Task: estimate the r²SCAN on r²SCAN+rVV10 geometries result for one He atom in densified amorphous SiO2 (at one cell's bottleneck, in a ring of 6 Si and 6 O atoms, centred 1.85 Å from the nearest atom of the undisturbed glass, closest contact He to O 2.13 Å) (remark: not checked against measurements; the glass is a bond-switching model).
Answer: permeation activation energy E_P (maximum along the most favorable pathway through the glass, measured from the free gas) 0.74 eV and diffusion barrier (highest point on the lowest-barrier path through the glass, relative to the lowest-energy site) 0.68 eV